Computed values

- InNiRuZr(110) slab (F-43m), 6.7 Å film: r²SCAN density of states within about 0.2 eV of the Fermi level 0.755 states/eV per atom